Formula, Symmetry, Method, Average volume per atom [Å³ per atom]
CoBiS, P2_13, r2SCAN+rVV10, 17.4
ZnAg2GeTeS3, Cm, r²SCAN, 23.4